ZnAg2Br4 (space group Fd-3m, no. 227) by r²SCAN+rVV10, Reuss's bound at 300 K => r2SCAN Reuss-averaged bulk modulus at 300 K 42 GPa